According to DFT (PBEsol), WSi₂ (C11b), (103)[010] symmetric tilt GB, Al on W site (one solute atom per 1.00 nm²) (remark: not checked against measurements) has a Rice-Wang change in the work of separation per solute atom (negative if embrittling) (solute at its most stable site on either fracture surface) of -2.43 eV. According to DFT (PBEsol), H at the (11-23)[1-100] symmetric tilt grain boundary in hcp Ru (one solute atom per 0.83 nm²) (remark: only its sign in r2SCAN was checked against measurements) has a Rice-Wang change in the work of separation per solute atom (negative if embrittling) (solute left where the cleavage finds it) of -0.64 eV.